{"compound": "HfZr₂TiO₈", "space_group": "Cm", "method": "r2SCAN+rVV10", "calculated smallest direct gap [eV]": 3.507}